Simulation summary

## gas-phase protolysis Ir(MeCp)(chd) + HCOOH → Ir(HCOO)(chd) + MeCpH, MeCpH: 1-methylcyclopentadiene, chd: 1,3-cyclohexadiene
ωB97X-D3(BJ) results
reaction entropy at 298 K and 1 bar: 19.5 J/(mol K)
zero-point contribution to the reaction enthalpy: -3.2 kJ/mol

## bixbyite In2O3, complex of an O self-interstitial and an O self-interstitial, charge +1, spin 1/2, about C1 symmetry, nucleus: In with 5 O at 2.06 to 2.20 Å, 3.02 Å from the atom with the most spin
HSE results
remark: the isotropic part lacks core polarization
isotropic ¹¹⁵In hyperfine coupling a: -30.8 MHz
axial ¹¹⁵In hyperfine coupling b (A∥ = a + 2b): 2.61 MHz

## a free-standing (110) film of 8 cation layers cut from monoclinic (P21/c) HfO2, with 3 HF taken up on each face per 38 Å² cell
one-shot HSE06 on r2SCAN+rVV10 orbitals and geometries results
remark: not checked against measurements; sensitive to the arrangement of H; the k-mesh can miss a band edge
electron affinity (from the bulk band edge, mean of both faces): 3.00 eV

## pristine Mo(110), reaction MoO2Cl2 → MoO2Cl* + Cl*, slab cell with a surface area of 1.12 nm²
r2SCAN+rVV10 results
remark: not checked against measurements; other bonds change too
reaction energy (from the separated reactants to the adsorbed products, with the surface annealed): -5.98 eV